Calculations on a T-phase (P42/nmc) HfO₂ (112) film with 8 layers of metal ions and vacuum on both sides (HF adsorbed on both surfaces at 1 per 36 Å² each, indexed to lattice parameters 3.6, 3.6 and 5.2 Å) with one-shot HSE06 on r2SCAN+rVV10 orbitals and geometries (remark: not checked against measurements; it may have no barrier to the lower form; sensitive to the arrangement of H; only metastable; the k-mesh can miss a band edge) yield an ionisation energy I (mean of top and bottom faces) of 9.11 eV, an electron affinity E_vac − EC (avg. of both sides) of 2.98 eV and a calculated energy band gap (counting any surface states) of 6.1 eV.